DFT results

According to HSE06, a single H trapped at an O vacancy in amorphous In–W–O with an In:W cation ratio of 5:1 (site average) (remark: a learned potential made the glass; not checked against measurements; in r2SCAN it would probably ionise first at some sites) has a lowest single-hop barrier from metal-bound H to hydroxyl, charge state +1 of 1.15 eV and an easiest single-hop barrier for hydrogen migration among the metal cations, charge state +1 of 1.26 eV.
According to HSE06, F interstitial in amorphous Ga-Zn-O (Ga:Zn = 5:1) (site average) (remark: a learned potential made the glass; not checked against measurements; a lower hop is often missed; one hop doesn't show how mobile it is) has a lowest barrier to a single site-to-site hop of F, q = -1 of 0.84 eV.
According to HSE06, Cl occupying the oxygen site in underdense a-InGaZnO4 (ρ = 5.53 g cm⁻³) (site average) (remark: a learned potential made the glass; not checked against measurements; a lower hop is often missed; one hop doesn't show how mobile it is; the sites that gave a value needn't be typical) has a lowest barrier to a single site-to-site hop of Cl, q = +1 of 0.96 eV.
According to DD-PBE0, O interstitial in amorphous Ga-Zn-O (Ga:Zn = 1:2) (site average) (remark: a learned potential made the glass; not checked against measurements; it may sooner change its charge at most sites; a lower hop is often missed) has a lowest single-hop barrier (charge 0, the O-O bond passes to another pair of O) of 1.63 eV.
At the r²SCAN level, O interstitial in amorphous In-Zn-O (In:Zn = 1:3) (site average) (remark: a learned potential made the glass; not checked against measurements; it may sooner change its charge at most sites; a lower hop is often missed) shows a lowest single-hop barrier (charge 0, the O-O bond passes to another pair of O) of 1.02 eV.
According to HSE06 (relaxed in HSE06), an interstitial O2 molecule in amorphous In-Ga oxide (In:Ga = 1:5) (mean over sites beside voids) (remark: a learned potential made the glass; not checked against measurements; only 4 of 8 sites gave a value; it may sooner change its charge at most sites; a lower hop is often missed; one hop doesn't show how mobile it is; the sites that gave a value needn't be typical) has a smallest site-to-site hopping barrier of O2 (one hop, charge 0) of 2.05 eV.
At the r²SCAN level, a-InGaZnO (In:Ga:Zn = 4:1:1) with one O atom replaced by F (site average) (remark: a learned potential made the glass; not checked against measurements; a lower hop is often missed; one hop doesn't show how mobile it is) shows a lowest barrier to a single site-to-site hop of F, q = +1 of 1.61 eV.
According to HSE06, a-InGaZnO (In:Ga:Zn = 3:1:1) with one O atom replaced by Cl (site average) (remark: a learned potential made the glass; not checked against measurements; a lower hop is often missed; one hop doesn't show how mobile it is) has a lowest barrier to a single site-to-site hop of Cl, q = +1 of 1.76 eV.